* Ga-Zn-O in the amorphous phase (Ga:Zn at. ratio 1:1), Zn atom (neighbours O at 1.87, 1.93, 1.97 and 2.10 Å; nearest metal Zn at 2.85 Å; 2.47 Å from the defect) at an O vacancy (charge +2; the missing O was bonded to 2 Ga and 2 Zn; nearest metals Ga at 2.2 Å, Zn at 2.4 Å, Zn at 2.5 Å, Ga at 2.6 Å and Ga at 3.2 Å): LAK on r²SCAN geometries (remark: such values missed their lab check; a learned potential made the glass) quadrupole coupling C_Q of ⁶⁷Zn 24.2 MHz, field-gradient asymmetry η 0.76
* In-Zn-O in the amorphous phase (In:Zn at. ratio 1:5), Zn atom (bonded to 4 O; 3.77 Å from the defect) at an O vacancy (charge +2; the missing O was bonded to 4 Zn; nearest metals Zn at 1.9 Å, Zn at 2.0 Å, Zn at 2.1 Å, Zn at 2.9 Å and Zn at 3.3 Å): r²SCAN (remark: such values missed their lab check; a learned potential made the glass) quadrupole coupling C_Q of ⁶⁷Zn 25.0 MHz, field-gradient asymmetry η 0.73
* Ga-Zn-O in the amorphous phase (Ga:Zn at. ratio 1:5), Zn atom (bonded to 4 O at 1.91 to 2.30 Å), quenched sample no. 7, free of defects: HSE06 on r²SCAN geometries (remark: such values missed their lab check; a learned potential made the glass) quadrupole coupling C_Q of ⁶⁷Zn 28.1 MHz